With WC, we obtain for L12 VCo3 a density of states N(E) averaged over approximately EF ± 0.4 eV of 1.017 states/eV per atom.

With vdW-DF3-opt1, we obtain for As substituting for Se (site 7 of 8) in TaMo3Se8 (Pm) (12.5% As) (remark: doubtful: the average over energy may be far from the value at the Fermi level itself, and can even change the other way) a density of states N(E) averaged over approximately EF ± 0.4 eV of 0.423 states/eV per atom.